Calculated properties

| crystal | symmetry | case | theory | remark | theoretical smallest direct gap [eV] |
|---|---|---|---|---|---|
| C8H12N4 | P-1 | at 2 GPa | r2SCAN+D3(BJ) | - | 3.365 |
| MgGa2GeN4 | Pmm2 | on the lattice of MgGa2SnN4 | DFT-HSE06 | - | 1.867 |
| AuCuO | P21/m | - | DFT-PBEsol | doubtful: the gap is so narrow that the bands may be crossed or inverted | 0.101 |
| YAuO2 | P63/mmc | - | GW (G0W0@PBE) | - | 3.696 |